Computed values

nitrogen-on-oxygen substitutional defect in InGaZnO4 (amorphous), O site with d(O–Zn) = 1.97 Å and d(O–In) = 2.06, 2.20, 2.21 Å in the defect-free cell by HSE06 (relaxed in HSE06) (remark: a learned potential made the glass; not checked against measurements, and a related check on crystals missed; one site in one model) -> transition level below conduction band (+1/0) 1.71 eV, transition level below conduction band (0/-1) 1.18 eV, transition level above valence band (+1/-1) 0.95 eV, transition level above valence band (+1/0) 0.68 eV, transition level above valence band (0/-1) 1.22 eV